Calculated properties

When Pt2Si (space group I4/mmm) is calculated with MACE-MPA-0 (machine-learned potential) (remark: doubtful), the ΔE_f is -0.73 eV per atom. As measured, it has a formation enthalpy of -213 kJ/mol, or -0.737 eV/atom (298 K). When ZrNb3CrN5 (space group Imm2) is calculated with WC (remark: doubtful: it includes the strain energy of another functional's geometry), the ΔE_f is -1.20 eV per atom.